Simulation summary

Compound; Symmetry; Case; Method; Remark; Result
La₂ZrTaGe₂; Immm; -; r²SCAN; -; DOS near E_F (about ±0.2 eV) 0.919 states/eV per atom
BaCaZnCd; F4̄3m; on the lattice of BaCaZnIn; optB88-vdW; -; "DOS near E_F (about ±0.2 eV) 0.809 states/eV per atom; average v_F 4.004 10⁵ m/s"
YZrCu₂Al₂; P6̄m2; -; r2SCAN+SOC; -; DOS near E_F (about ±0.2 eV) 0.807 states/eV per atom
YSc₂; R3̄m; -; HISS+SOC; -; "DOS near E_F (about ±0.2 eV) 1.583 states/eV per atom; average v_F 2.387 10⁵ m/s"
SrAg₅; P6/mmm; +3% biaxial strain in the (11-20) plane; LAK; -; DOS near E_F (about ±0.2 eV) 0.386 states/eV per atom
Sc₃AgGa₂; P4/mmm; -; HSE06; -; DOS near E_F (about ±0.2 eV) 0.439 states/eV per atom
La₃FeBi; R3m; +2% biaxial strain in the (0001) plane, other dimensions held; r²SCAN; -; "DOS near E_F (about ±0.2 eV) 0.812 states/eV per atom; ΔE vs. the undeformed cell 8.740 meV atom⁻¹; average of the two in-plane principal stresses (tension taken as positive) 2.308 GPa"
Ti₃Ir₂ZnGaAl₂; Amm2; -; PBEsol; -; "DOS near E_F (about ±0.2 eV) 0.758 states/eV per atom; modulus of rigidity (Hill average) 82.68 GPa; Hill Young's modulus E_H 213.0 GPa; Voigt-Reuss-Hill Poisson ratio ν_VRH 0.288; longitudinal sound velocity v_l (polycrystalline) 5.586 km s⁻¹; isotropic aggregate V_S 3.047 km s⁻¹"
TiTaPdAl₃; Amm2; -; r2SCAN+D3(BJ)-ATM; -; DOS near E_F (about ±0.2 eV) 0.417 states/eV per atom
SrPdZnGa2; I-4m2; -; r²SCAN; -; "DOS near E_F (about ±0.2 eV) 0.446 states/eV per atom; intraband plasma frequency ω_p (isotropic average) 5.225 eV; Drude plasma frequency for light polarized in the basal plane 5.212 eV; unscreened plasma frequency along c 5.253 eV; product of resistivity and electron mean free path, averaged over directions 14.22 10⁻¹⁶ Ω m²; in-plane ρ_0 × λ (⊥ c) 13.44 10⁻¹⁶ Ω m²"
PdFeOTe; P4/nmm; -1.5% uniaxial strain along [110]; r²SCAN; doubtful: it relaxed to a cell whose proportions differ from the given one's by over 8%; "DOS near E_F (about ±0.2 eV) 0.435 states/eV per atom; spin polarisation in the vicinity of the Fermi level -30.94 %; largest atomic spin magnetic moment 3.722 μ_B; ΔE vs. the undeformed cell 2.782 meV atom⁻¹; σ_uniaxial (tensile > 0) -3.452 GPa"
Y4FeRuNi2; I4/mmm; -; LDA; -; DOS near E_F (about ±0.2 eV) 0.510 states/eV per atom
YFeSi; P4/nmm; -; LDA; -; DOS near E_F (about ±0.2 eV) 0.860 states/eV per atom
Sr₂Zn₂In₂Cd₃Ga; C2; -; HSE06; -; DOS near E_F (about ±0.2 eV) 0.378 states/eV per atom
WB4; P63/mmc; -; SCAN; -; DOS near E_F (about ±0.2 eV) 0.100 states/eV per atom
Sn3MgSSe3; R3m; -; r²SCAN; -; DOS near E_F (about ±0.2 eV) 0.025 states/eV per atom